Calculated properties

Crystal	Symmetry	System	Functional	Remark	Result	experiment
Bi4P2Se3	P-3m1	-	r²SCAN+D3(BJ)	without LO-TO splitting	top optical phonon 265 cm⁻¹	-
InOSn3	Pm-3m	-	DFT (PBEsol)	-	volume 22.5 Å³ per atom	-
C5Si2Ta2Ti	P3m1	-	PET-OMAD-S (machine-learned potential)	-	elastic constant C44 56.35 GPa; Poisson's ratio (Hill average) 0.316; longitudinal speed of sound in a polycrystal 6.580 km/s; transverse speed of sound in a polycrystal 3.413 km/s; elastic Debye temperature 492.6 K	-
RuSiTa	Cmcm	on the lattice of TaCoSi	hybrid DFT (HSE06)	-	calculated band gap 0.00 eV	unstrained RuSiTa (oI36, Ima2): band gap 0 eV (a metal, no gap)
LaYP2	P4/mmm	-	PET-OMAD-S (machine-learned potential)	-	shear modulus (Hill average) 36.57 GPa; Young's modulus (Hill average) 94.01 GPa; highest zone-centre vibration of the computed cell 244.2 cm⁻¹; energy of mixing from LaP and YP in the Fm-3m structure 48.55 meV/atom; Poisson's ratio (Hill average) 0.285; longitudinal speed of sound in a polycrystal 4.987 km/s	-
AgAu2Sn	P4/mmm	-	r²SCAN+rVV10	-	density of states within about 0.2 eV of the Fermi level 0.268 states/eV per atom; mean Fermi velocity 10.46 10⁵ m/s	-
Mn5Rh	P-62m	-	hybrid DFT (HSE06)	-	volume 10.7 Å³ per atom	-
GeNb	P63/mmc	on the lattice of HfGe	HISS+SOC	-	calculated band gap 0.00 eV	-
NaBr3	P-1	-	r²SCAN+SOC	-	energy of formation -1.01 eV per atom	-
AuCaGe2Ni	I-4m2	-	r²SCAN+rVV10	-	volume 18.1 Å³ per atom	-
HfPtS8Sn2	C2/m	+3% biaxial strain in the (100) plane, other dimensions held	PET-OMAD-S (machine-learned potential)	without LO-TO splitting	top optical phonon 316 cm⁻¹	-
As4In5N	Imm2	-	DFT (r2SCAN)	-	energy of formation -0.24 eV per atom	-